Calculated properties

When CdAg6Al in P-6m2, No. 187 is calculated with GGA-PBEsol, the volume per atom is 16.8 Å3/atom.